Computed values

CuAgAl$_{2}$S$_{3}$Te [P1] | hybrid DFT (HSE06) | mixing enthalpy with respect to C2 Cu$_{2}$Al$_{2}$S$_{3}$Te and C2 Ag$_{2}$Al$_{2}$S$_{3}$Te 10.50 meV atom⁻¹